DFT results

formula	case	theory	remark	result
OH-terminated disordered RuO<sub>2</sub> layer on Ru(0001) at 3.8 OH/nm², modelling native ruthenium oxide	inhibitor layer of pyridine (bound by pyridine → pyridine*), in-plane cell area 1.57 nm², areal density of 0.6 molecules/nm²	transition-state theory on rev-vdW-DF2//r2SCAN+rVV10	r2SCAN+rVV10 missed its lab check on layers' densities and losses; its electronic state is in doubt; one patch of a glass that a learned potential made	log10 k<sub>des</sub> (k<sub>des</sub> in s⁻¹) for desorption of the intact molecule at 150 °C 1.2; log10 k<sub>des</sub> (k<sub>des</sub> in s⁻¹) for desorption of the intact molecule at 250 °C 4.3; log10 k<sub>des</sub> (k<sub>des</sub> in s⁻¹) for desorption of the intact molecule at 350 °C 6.4; log10 k<sub>des</sub> (k<sub>des</sub> in s⁻¹) for desorption of the intact molecule at 450 °C 7.9
amorphous MoO3 with 4.1 OH per nm² (a model of molybdenum's native oxide), carrying the product of O-H* + Ru(C6H6)(chd) → O-Ru(C6H6)(chd·H)*	H2 adsorbed, 1.46 nm² cell	transition-state theory on optB88-vdW//r2SCAN+rVV10	not checked against measurements; one patch of a glass that a learned potential made; the precursor's own reaction is doubtful	log10 k<sub>des</sub> (k<sub>des</sub> in s⁻¹) for desorption of the intact molecule at 150 °C 12.9; log10 k<sub>des</sub> (k<sub>des</sub> in s⁻¹) for desorption of the intact molecule at 250 °C 13.0; log10 k<sub>des</sub> (k<sub>des</sub> in s⁻¹) for desorption of the intact molecule at 450 °C 13.2
Mo (110), bare	MoCl5 adsorbed on a full inhibitor layer of pinacolborane (bound by HBpin → BC6H12O2* + ½ H2; 2.6 per nm²), less one molecule per cell,, 1.54 nm² supercell	transition-state theory on rev-vdW-DF2//r2SCAN+rVV10	not checked against measurements; its electronic state is in doubt; with estimated vibrations	log10 k<sub>des</sub> (k<sub>des</sub> in s⁻¹) for desorption of the intact molecule at 250 °C -46.6; log10 k<sub>des</sub> (k<sub>des</sub> in s⁻¹) for desorption of the intact molecule at 400 °C -32.1; log10 k<sub>des</sub> (k<sub>des</sub> in s⁻¹) for desorption of the intact molecule at 550 °C -23.0
a-SiO<sub>2</sub> slab with 4.1 surface OH per nm²	tricarbonyl(trimethylenemethane)ruthenium adsorbed on a full inhibitor layer of phenol (bound by phenol + OH* → C6H5O* + H2O; 4.1 per nm²), 1.45 nm² supercell	transition-state theory on ωB97M-V//r2SCAN+rVV10	not checked against measurements; one patch of a glass that a learned potential made; the slab has a lower form; with estimated vibrations	log10 k<sub>des</sub> (k<sub>des</sub> in s⁻¹) for desorption of the intact molecule at 150 °C 11.2; log10 k<sub>des</sub> (k<sub>des</sub> in s⁻¹) for desorption of the intact molecule at 250 °C 12.4